LiAl₄InS₄Se₄ (space group P4̄2m) / DFT (PBEsol) / mean electron effective mass 0.25 electron masses
In3Ga3STe5 (space group Cm), sheet, 1 layer / HISS / mean electron effective mass 0.30 electron masses
Sr3Ta2O8 (space group R-3m) / DFT (PBEsol) / mean electron effective mass 0.42 electron masses
CsCrSe2 (space group R-3m) / r2SCAN+rVV10 / mean electron effective mass 0.43 electron masses
Mg₄ZrTiO₈ (space group P1̄) / DFT (PBEsol) (remark: doubtful) / mean electron effective mass 3.05 electron masses
FeC₆Sn₂N₆ (space group P3̄) / HSE12s+SOC / mean electron effective mass 1.45 electron masses
Ba4Sr4CuAg3Sb4 (space group P-43m) / r2SCAN meta-GGA / mean electron effective mass 0.17 electron masses
Ca₄MgTe₅ (space group R3̄m) / DFT (PBEsol) / mean electron effective mass 0.35 electron masses
CrS₂ (space group R3m), 2D slab, N = 3 layers / rVV10 / mean electron effective mass 0.92 electron masses
ScInCrWO₈ (space group P3m1) / LDA+U / mean electron effective mass 1.93 electron masses
Hf₄ZrS₄Se₆ (space group Cm) / rVV10 (remark: doubtful) / mean electron effective mass 0.59 electron masses
Be4SeO7 (space group R3) / r2SCAN meta-GGA (remark: doubtful) / mean electron effective mass 2.08 electron masses
Sr₂In₃GaO₈ (space group R3̄m) / DFT (PBEsol) / mean electron effective mass 0.28 electron masses
YSiTe₃ (space group P3̄1m) / r2SCAN+D3(BJ) / mean electron effective mass 0.44 electron masses
BSe (space group Fmm2), 2D slab, N = 2 layers / rVV10 (remark: doubtful) / mean electron effective mass 0.33 electron masses
PbSb2O6-type CaSb₂O₆ / r2SCAN meta-GGA / mean electron effective mass 0.41 electron masses